Computed values

crystal & functional & Ni-L bond length in the reactant (L = leaving ligand, bound through N) [angstrom] & overall Wiberg-Mayer bond order between the leaving ligand and the rest of the complex & relaxed force constant of the cleaved bond, before cleavage [N/m] & Σq_Bader over the atoms of the leaving ligand, reactant state [e] & electronic bond dissociation energy without fragment relaxation [kJ mol⁻¹] \\
\hline
the gas-phase reaction NiCl2(NH3) → NiCl2 + NH3 & PBE0-D3(BJ) & 2.024 & 0.34 & 130 & 0.16 & 139 \\